HfZr2O6 (Immm) was studied in RPBE, where its electron effective mass equals 0.86 m_e.